At the revTPSS level, Mg₆OSSi₂ [No. 12] (remark: doubtful: it includes the strain energy of another functional's geometry) shows a mixing enthalpy with respect to Imma Mg₃SiO and Imma Mg₃SiS of 37.45 meV atom⁻¹.